Within r2SCAN, Fe6Ni5Cu intermetallic (space group #65) is found to have a C44 of 117 GPa, a C55 of 117 GPa and a C66 of 146 GPa.